Simulation summary

Zn4S2SeTe (#25), -1% equibiaxial strain in (010) | TPSS | electron effective mass m* 0.14 m0
cubic CsPbBr3 (Pm-3m) | GGA-PBE | electron effective mass m* 0.22 m0
selenium(II) iodide (SeI2) (#136) | LDA (remark: doubtful: the gap is so narrow that the bands may be inverted) | electron effective mass m* 0.33 m0
Ti2SrPbO6 (#99), -3% [110] uniaxial strain | WC (remark: doubtful) | electron effective mass m* 0.59 m0
trigonal tellurium, (0001) in-plane biaxial strain of +2%, no out-of-plane cell relaxation | r²SCAN | electron effective mass m* 0.13 m0; vs measured: unstrained Te (P3121): electron mass = 0.08 m_e (density-of-states)
Sn4S5Se3 (#160), -1.5% [1-100] uniaxial strain | GGA-PBEsol | electron effective mass m* 0.33 m0
Mn2PbSeTe2 (#44) | r²SCAN | electron effective mass m* 1.15 m0
Ni4Lu3YSb4 (#215), at a pressure of 12 GPa | r²SCAN | electron effective mass m* 0.68 m0
HfSnMg2O6 (#146) | LAK | electron effective mass m* 0.43 m0
cubic strontium difluoride (#225) | revPBE | electron effective mass m* 0.52 m0
AlY2BN4 (#8), at a pressure of 10 GPa | GLLB-SC | electron effective mass m* 0.44 m0
PAsO4 (Pnma), -1.6% biaxial strain in the (001) plane | PBE+D3(BJ) | electron effective mass m* 1.17 m0